Calculated properties

Calculations on OsThH₆ (space group R3̄m, no. 166) with AK13 yield a directionally averaged hole effective mass (harmonic mean) of 2.591 m0.
With PBEsol, we obtain for TaNa₃S₄ (space group P4̄3m, no. 215) a min. optical phonon freq. at Γ (imag. as negative) of 42.39 cm-1, a direction-averaged optical dielectric constant of 2.315, an average lattice thermal conductivity at 300 K of 0.668 W/(m K), an average lattice thermal conductivity of the isotopically pure crystal at 300 K of 0.667 W/(m K), a direction-averaged n(0) of 1.522 and a n_e − n_o of 0.000.
Calculations on BiCaSe₃ (space group C2/m, no. 12) (using the BaBiSe₃ cell parameters) with PET-OMat-S (machine-learned potential) yield a min. optical phonon freq. at Γ (imag. as negative) of -42.36 cm-1.
Calculations on CuNiSb₂ (space group P3̄m1, no. 164) ((112̄0) in-plane biaxial strain of -2%) with CHGNet 0.3.0 (machine-learned potential) yield a total energy per atom referenced to zero strain of 2.713 meV/atom and a mean in-plane stress σ_∥ (positive = tensile) of -1.175 GPa.
With r2SCAN, we obtain for Al₂AgKS₄ (space group I4̄2m, no. 121) a highest Γ-point phonon frequency of the simulation cell of 473.0 cm-1.
With r2SCAN, we obtain for half-Heusler PtMgSb an average DOS within approximately ±0.4 eV of the Fermi level of 0.408 states/eV per atom, a shear modulus (VRH average) of 37.91 GPa, a Young's modulus E in the Hill approximation of 101.7 GPa, an elastic tensor component C11 of 150.2 GPa, an elastic tensor component C12 of 84.55 GPa and an elastic tensor component C44 of 41.75 GPa.
With r2SCAN, we obtain for K2CdSnS4 (space group I-42m) (at 6 GPa) a static relative permittivity of 8.0.
With PBEsol, we obtain for MgLuPt2Al2 (space group P-3m1) an elastic tensor component C33 of 130.3 GPa, an elastic tensor component C44 of 41.33 GPa, a Drude ħω_p (rms average over x, y and z) of 5.993 eV, an intraband plasma frequency ω_p (E ∥ ab) of 6.111 eV, a c-axis Drude plasma frequency of 5.748 eV and a direction-averaged ρλ of 10.51 10⁻¹⁶ Ω m².